ordered NiGe0.5Si0.5, slab model of the (001) surface, ~12 Å thick, indexed on the ordered crystal's axes; WC; N(E) within ~0.2 eV of EF 0.451 states/eV per atom
ordered Mg0.75Cd0.25(111) surface (space group Pm-3m), 7.5 Å thick film; PBE (remark: doubtful); N(E) within ~0.2 eV of EF 0.534 states/eV per atom